AM05 gives the (11-20) face of trigonal LiLuSTe (P3m1) (6.1 Å film) an ionization energy of 4.69 eV.
HSE gives tetragonal Fe2PtPdSi2 (P4mm) a density of states within about 0.4 eV of the Fermi level of 0.307 states/eV per atom, a spin polarisation near the Fermi level of -22.21 % and a largest spin moment on one atom of 2.618 μB.
r²SCAN+SOC gives the point defect Nb_Sc (7-fold site) in rhombohedral Sc4Ir3 (R-3m) (1 in 16) a density of states within about 0.4 eV of the Fermi level of 0.479 states/eV per atom.
MACE-MPA-0 (machine-learned potential) predicts that Pb4SnS3Te2 (I4mm) has a volume of 30.3 Å³ per atom.